{"compound": "bare (111)-oriented gold surface", "system": "ordered monolayer of the alcohol C4H10O (R-OH → RO* + ½ H2, R = butyl), 4.58 molecules/nm², 1 per cell", "method": "rev-vdW-DF2", "remark": "this kind of calculation missed its lab check; such tilts were far too large; without the herringbone reconstruction", "chain tilt angle from the surface normal [°]": 41}
{"compound": "the reaction Ru(Cp)* + H* → Ru* + CpH* on Al-terminated RuAl(100)", "method": "harmonic transition-state theory on rev-vdW-DF2", "remark": "this method missed its lab check on barriers; the saddle is only one stage's, and another may be higher; DFT didn't follow the whole path; the saddle is mainly another motion than the bond's breaking", "common logarithm of the rate constant of the forward reaction in s⁻¹ per site, at 200 °C and unit coverages": -14.5, "common logarithm of the rate constant of the forward reaction in s⁻¹ per site, at 300 °C and unit coverages": -10.0, "common logarithm of the rate constant of the forward reaction in s⁻¹ per site, at 400 °C and unit coverages": -6.9, "log10 of the site-normalized backward rate constant in s⁻¹ at unit coverages, 300 °C": 4.4}
{"compound": "β-gallium sesquioxide", "space_group": "C2/m, monoclinic", "system": "iron interstitial defect, q = +3, S = 5/2, without phonon–carrier scattering, orientational average", "method": "HSE06 (partly with r2SCAN force constants) + T-matrix and Boltzmann transport", "remark": "the same calculation in r2SCAN missed its lab check on dopants that give free carriers; the defect's scattering is probably a little low; leaves out scattering by the defect's spin or reorientation; rough, as a distortion around the defect is nearly unstable", "lattice thermal conductivity (LTC) with 1 × 10^17 defects/cm^3 at room temperature [W m⁻¹ K⁻¹]": 16.2, "300 K lattice thermal conductivity at a defect density of 1E18 cm-3 [W m⁻¹ K⁻¹]": 16.1, "phononic thermal conductivity at room temperature with 1 × 10¹⁹ defects per cubic centimetre [W m⁻¹ K⁻¹]": 15.1, "300 K lattice thermal conductivity at a defect density of 1E20 cm-3 [W m⁻¹ K⁻¹]": 10.6, "lattice part of the thermal conductivity at room temperature with 1 × 10²¹ defects per cm³ [W m⁻¹ K⁻¹]": 5.08}
{"compound": "non-crystalline In–Ga–Zn oxide with [In]:[Ga]:[Zn] = 3:2:1", "system": "O atom (bonded to 1 Ga and 2 Zn; 2.79 Å from the defect) at an O vacancy (charge 0; the missing O was bonded to 2 In, 1 Ga and 1 Zn; nearest metals Ga at 1.5 Å, In at 2.1 Å, In at 2.6 Å, Zn at 2.9 Å and Zn at 3.0 Å)", "method": "HSE06 on r2SCAN geometries", "remark": "such values missed their lab check; a learned potential made the glass", "¹⁷O quadrupolar coupling constant C_Q [MHz]": -3.23}
{"compound": "monoclinic hafnium(IV) oxide", "system": "pair made of the oxygen self-interstitial and zirconium incorporated on the hafnium sublattice, charge +1, spin 1/2, about C1 symmetry, nucleus: O with 1 O at 1.37 Å, 1 Zr at 2.18 Å and 2 Hf at 2.58 to 2.78 Å, part of the defect and with the most spin", "method": "DD-PBE0 on HSE06 geometries", "remark": "this charge is never the stable one", "¹⁷O hyperfine coupling (A_xx + A_yy + A_zz)/3 [MHz]": -39.7, "anisotropic part b of the ¹⁷O hyperfine interaction (A∥ = a_iso + 2b) [MHz]": -101, "integrated spin magnetization in the atom's Voronoi volume [electrons]": 0.543}
{"compound": "a-InGaO (In:Ga = 1:5)", "system": "Ga atom (bonded to 5 O at 1.86 to 2.00 Å), pristine, quenched model 7", "method": "r2SCAN with semicore states", "remark": "such values missed their lab check; a learned potential made the glass; the sign means little, as η is near 1", "C_Q(⁷¹Ga) [MHz]": -16.9}
{"compound": "bare (111)-oriented platinum surface", "system": "ordered monolayer of the alcohol C18H38O (R-OH → RO* + ½ H2, R = octadecyl), 5 molecules/nm², 1 per cell", "method": "optB88-vdW on rev-vdW-DF2 geometries", "remark": "not checked against measurements", "average reaction energy per adsorbate (uncoated surface and gas as reference, negative = favourable) [eV]": -1.66}
{"compound": "exchange reaction SiBr₄(g) + BCl₃(g) → SiBr₃Cl(g) + BBrCl₂(g)", "method": "ωB97X-D3(BJ)", "activation entropy at 298 K and 1 bar relative to the separated reactants on the singlet surface [J/(mol K)]": -168.3, "ZPE correction to the singlet barrier height measured from the isolated reactants [kJ/mol]": 1.0}
{"compound": "heavily doped GaAs (F-43m) with 3.12% substitution of Ga by Hf ([Hf] = 6.9×10²⁰ cm⁻³)", "system": "neutral dopants on a regular lattice, r2SCAN cell of the dopant-free crystal, SOC off", "method": "LAK on r2SCAN geometries", "remark": "not checked against measurements", "energy of the L-point electron valley measured from the conduction-band edge, without doping [eV]": 0.269, "doping-induced shift of the L valley relative to the conduction band edge [eV]": -0.006}
{"compound": "the gas-phase ion-pair formation e⁻ + Se(NH2)(NEt2) → Se(NEt2)⁺ + NH2⁻ + e⁻", "method": "ωB97M-V//ωB97X-D3(BJ)", "remark": "not checked against measurements", "minimum energy thermochemically required for the reaction at 0 K [eV]": 9.04}
{"compound": "wurtzite GaN", "space_group": "P63mc", "system": "Ir on Ga's site, in its lowest form at each charge", "method": "r2SCAN meta-GGA", "remark": "not checked against measurements", "lowest principal elastic dipole moment at charge +1 and E_F = E_v (positive sign: defect expands the lattice) [eV]": -0.1, "second-largest principal value of the elastic dipole tensor P_ij at q = +1 with the Fermi level at the valence band edge (positive sign for expansion) [eV]": 5.0, "highest elastic dipole principal value for the defect with charge +1, Fermi level at the top of the valence band (expansion positive) [eV]": 11.3}
{"compound": "α-cristobalite SiO2(101) with 4.9 single silanols per nm²", "system": "band of the antisymmetric Si-O stretch of O bonded to two Si (one mode per cell) at the reacting site before the step O-SiMe3* + Si2Cl6 → O-Si(SiCl3)Cl2* + SiMe3Cl (earlier: SiMe3(NMe2) binds at O-H and loses NMe2 as HNMe2; SiCl3 = trichlorosilyl), 1.6 nm² cell", "method": "DFT (PBEsol)", "remark": "not checked against measurements; rough, from few k-points", "in-plane infrared intensity I_x + I_y per cell [km/mol]": 15}
{"compound": "hydroxylated α-Al₂O₃(0001) slab carrying 15.3 bridging OH groups per square nanometer of surface", "system": "surface O atom (bonded to H and 2 Al, and to Al of the adsorbate; donating 2 H bonds to O; level with the adsorbate-free surface's top heavy atom; one of 2 alike) beside the adsorbed product of the step O-AlMe(OiPr)* + O3 → O-Al(OiPr)(OOOMe)* (earlier: AlMe2(OiPr) monomer binds at O-H and loses Me as CH4), surface coverage 0.73 nm⁻²", "method": "r2SCAN+rVV10", "remark": "the product may have lower forms", "d_O-H [Å]": 0.98, "shortest O–Al bond [Å]": 1.89, "largest bonded O–Al distance [Å]": 1.98, "substrate–adsorbate bond distance d(O–Al) [Å]": 2.06, "closest H···O contact among donated hydrogen bonds [Å]": 2.02}
{"compound": "bixbyite diindium trioxide", "space_group": "Ia3̄, cubic", "system": "gold incorporated on the indium sublattice, charge +1, spin 1/2, on the In site with 6 O at a mean 2.18 Å, about Ci symmetry, nucleus: O with 3 In at 2.13 to 2.20 Å and 1 Au at 2.27 Å, 2.27 Å from the atom with the most spin, mean of 2 alike", "method": "r2SCAN on HSE06 geometries", "remark": "this charge is never the stable one; in a test radical the isotropic part was over 25% off the all-electron value", "¹⁷O hyperfine coupling (A_xx + A_yy + A_zz)/3 [MHz]": -90.1, "anisotropic part b of the ¹⁷O hyperfine interaction (A∥ = a_iso + 2b) [MHz]": -37.9}
{"compound": "molybdenum hemicarbide", "space_group": "Pbcn, orthorhombic", "system": "osmium incorporated on the molybdenum sublattice, Δμ_i ≤ 0 and vacancy E_f ≥ 0 as the only bounds on the rich limits, no limits from other compounds", "method": "RPBE on r2SCAN geometries", "remark": "not checked against measurements", "solution energy of Os under Mo-rich conditions, relative to bulk Os [eV]": 1.15, "solution energy of Os under C-rich conditions, relative to bulk Os [eV]": 0.88}
{"compound": "bare hexagonal La2O3(0001)", "system": "etch step *LaBr2 + HBr(g) → *LaBr2-Br + H (on 1 O), where Br is shared with La (HBr splitting its H-Br bond; once the site has reacted with 2 HBr), 1.20 nm² cell", "method": "RPBE//r2SCAN+rVV10", "remark": "not checked against measurements; a barrierless path may exist; a lower path may exist; the saddle may be that of another motion", "energy barrier from the adsorbed reactants to the transition state [eV]": 0.02, "ΔE‡ measured from the separated reactants [eV]": 0.05, "reverse barrier [eV]": 1.44}
{"compound": "cubic boron monoarsenide", "system": "manganese incorporated on the boron sublattice, overall spin moment 4 μB when the defect charge is 0, 5 μB when it is -1", "method": "DD-r2SCAN", "remark": "from an extrapolated curve; such barriers missed their lab check, and real ones can be far lower", "classical hole trapping barrier from configuration-coordinate potential energy curves, defect charge -1 before capture [eV]": 0.70}
{"compound": "argutite (germanium(IV) oxide)", "system": "pair made of silicon incorporated on the germanium sublattice and gallium incorporated on the germanium sublattice, charge +1, spin 1, about Cs symmetry, nucleus: Ga with 6 O at 1.87 to 2.10 Å, part of the defect, 2.1 Å from the atom with the most spin", "method": "HSE06 hybrid DFT", "remark": "the isotropic part lacks core polarization", "gallium-69 hyperfine parameter along the principal axis of weakest coupling [MHz]": -28.5, "middle principal value of A(⁶⁹Ga) by magnitude [MHz]": -29.6, "largest-magnitude principal value of the ⁶⁹Ga hyperfine tensor [MHz]": -31.4}
{"compound": "SiH₃* → SiH₂* + H* on Si-terminated HfSi(210) (b < c < a)", "method": "harmonic transition-state theory on r2SCAN+rVV10//rev-vdW-DF2", "remark": "the same calculation in rev-vdW-DF2 missed its lab check on barriers", "log₁₀ of the forward rate constant k_f (s⁻¹) at 200 °C": 10.8, "log₁₀ of the forward rate constant k_f (s⁻¹) at 300 °C": 11.3, "log₁₀ of the forward rate constant k_f (s⁻¹) at 400 °C": 11.6, "log10 of the site-normalized backward rate constant in s⁻¹ at unit coverages, 300 °C": 11.5}
{"compound": "elemental ruthenium", "space_group": "P6₃/mmc, hexagonal", "system": "ordered alloy with Re substituting for 1 of 16 Ru atoms, Ru₁₅Re (P6̄m2), uncharged cell, stretched in the [0001] direction with all other strains free to relax", "method": "r2SCAN meta-GGA", "interatomic distance for the most elongated Ru–Ru neighbor pair under 0% tensile strain [Å]": 2.643, "interatomic distance for the most elongated Ru–Ru neighbor pair under 1% tensile strain [Å]": 2.659, "interatomic distance for the most elongated Ru–Ru neighbor pair under 2.5% tensile strain [Å]": 2.684, "interatomic distance for the most elongated Ru–Ru neighbor pair under 5% tensile strain [Å]": 2.728, "interatomic distance for the most elongated Ru–Ru neighbor pair under 7.5% tensile strain [Å]": 2.773, "interatomic distance for the most elongated Ru–Ru neighbor pair under 8.8% tensile strain [Å]": 2.797}
{"compound": "HI(a) → H(a) + I(a) on the Rh(111) surface predosed with chlorine to a coverage of 7.0 atoms/nm²", "system": "slab area 1.01 × 10⁻¹⁴ cm² per cell", "method": "harmonic transition-state theory on rev-vdW-DF2", "remark": "this method missed its lab check on clean surfaces' barriers", "log10 of the site-normalized backward rate constant in s⁻¹ at unit coverages, 300 °C": 4.6}
{"compound": "3C-gallium monophosphide", "system": "rhodium incorporated on the gallium sublattice, overall spin moment 3 μB when the defect charge is -1, 2 μB when it is -2", "method": "r2SCAN meta-GGA", "remark": "such barriers missed their lab check, and real ones can be far lower", "electron capture barrier from Marcus theory (initial charge state -1) [eV]": 0.04}
{"compound": "initially bare β-Si3N4(10-10), after adsorbing 3.0 HBr per nm²", "system": "1.32 nm² cell", "method": "HSE06//r2SCAN+rVV10", "remark": "a rebuilt layer, which a real surface needn't reach", "vacuum-referenced VBM of the slab's upper half [eV]": -6.42, "LUMO level of the upper half of the slab relative to vacuum [eV]": -2.10}
{"compound": "the aqueous cleavage of the Si-O bond of Si(CH3)(OH)2-OSiH3 (a cluster model of a low-k organosilicate) by HF", "system": "2 further explicit waters, etchant at 1 mol/L, associative path", "method": "ωB97M-V/SMD//B3LYP-D4", "remark": "this method missed its lab check", "Gibbs energy of activation at 25 °C taken as the largest increase from the reactants or any preceding minimum [kJ/mol]": 69.6, "decadic logarithm of the Eyring–Polanyi rate per bond in s⁻¹ at 25 °C with etchant at 1 mol dm⁻³": 0.6, "per-bond log_10(k_TST/L mol⁻¹ s⁻¹) at 25 °C in the dilute limit": 0.6}